First-principles data

1. charge-compensated Sr-doped tetragonal Hf0.5Zr0.5O2 (P42/nmc) with Sr on 6.25% of cation sites and vacancies on 3.12% of O sites, epitaxial constraint: polar phase (111), biaxial strain 0%, orientation of lowest energy for this phase, 1 SQS, Hf15Zr15Sr2O62: DFT (LDA) (remark: the same calculation in r2SCAN+rVV10 missed its lab check; the tetragonal cell is distorted, and is tetragonal only on average) mean static permittivity (at fixed strain) 34.7, static permittivity normal to the film (at fixed strain, with its fourfold axis at about 55° to the film's normal) 34.9, lowest principal static permittivity (at fixed strain) 24.9, middle principal static permittivity (at fixed strain) 33.3, highest principal static permittivity (at fixed strain) 46.1
2. lone Co atom on a substrate-free pristine InSe single layer: r2SCAN+rVV10 (remark: this method missed its lab check) binding energy (at its deepest site, against the free atom, positive if bound) 3.04 eV, energy relative to the free atom (at the transition state for passing through) -1.79 eV, energy relative to bulk Co (at its deepest site) 1.85 eV, energy relative to bulk Co (at the transition state for passing through) 3.11 eV
3. bixbyite diindium trioxide, Li_In center, charge -1, spin 1/2, on the In site with 6 O at a mean 2.19 Å, about C1 symmetry, nucleus: In with 6 O at 2.13 to 2.26 Å, 2.26 Å from the atom with the most spin: r2SCAN on HSE06 geometries (remark: this charge is never the stable one; the isotropic part lacks core polarization) isotropic ¹¹⁵In hyperfine coupling a -72.9 MHz, axial ¹¹⁵In hyperfine coupling b (A∥ = a + 2b) -2.64 MHz
4. gas-phase reaction GaMe2(NEtMe) → GaHMe2 + MeN=CHMe: transition-state theory on CCSD(T)//PBE0-D3(BJ) (remark: not checked against measurements) log10 of the high-pressure rate constant in s⁻¹ (200 °C) -4.3, log10 of the high-pressure rate constant in s⁻¹ (300 °C) -1.3, log10 of the high-pressure rate constant in s⁻¹ (400 °C) 0.9
5. InGaZnO4 (amorphous, low density, 4.75 g/cm³), O atom (bonded to 2 In and 1 Ga; 3.60 Å from the defect) at an O vacancy holding one H (charge -1; as H on metal; the missing O was bonded to 3 In; nearest metals In at 2.0 Å, In at 2.6 Å, In at 2.9 Å, Zn at 3.1 Å and In at 3.6 Å): DFT-r2SCAN (remark: not checked against measurements; a learned potential made the glass; metals trap two of the electrons, and in HSE06 such forms are almost never as stable as charge +1; without the cell's charged background, about 0.2 eV higher per unit of positive charge; with the core hole its sign may differ) initial-state O 1s binding-energy shift (relative to its element's mean in the defect-free film) 0.07 eV, initial-state O 1s binding-energy shift (relative to the same atom without the defect) 0.17 eV
6. amorphous Si3N4, surface groups: 4.3 NH2/nm² + 4.3 NH/nm², reaction Si(nBu)(OH)3 → C4H11O3Si* + H* (by O-H scission, opening one of the surface's Si-N bonds; Si(nBu)(OH)3 = butyltrihydroxysilane), 1.16 nm² surface unit cell: r2SCAN+rVV10 (remark: this method missed its lab check on barriers; crowded by its periodic images; its edge-sharing tetrahedra may be unusually reactive; one patch of a glass that a learned potential made; the slab has a lower form) activation barrier (from the adsorbed state) 1.04 eV, transition-state energy (relative to the separated reactants) -0.41 eV
7. single gas-phase pair of neutral F and Lu atoms, lowest electronic state found, classical scattering, repulsive part of the potential, vs. center-of-mass energy: scalar-relativistic PBE0 (remark: not checked against measurements) momentum-transfer cross section (at 100 eV) 2.88 Å², momentum-transfer cross section (at 300 eV) 1.78 Å², momentum-transfer cross section (at 1000 eV) 0.948 Å², momentum-transfer cross section (at 3000 eV) 0.468 Å²
8. vacancy-compensated Mn-doped ZrO2 (monoclinic, P21/c) with 9.38% Mn on cation sites and 4.69% vacancies on O sites, fully relaxed Zr29Mn3O61 supercell, one special quasi-random structure: r2SCAN+rVV10 effective coordination number of Mn 5.3, mean bond length of Mn 2.140 Å, effective coordination number of Zr 6.5, mean bond length of Zr 2.132 Å, effective coordination number of O 3.4, mean bond length of O 2.134 Å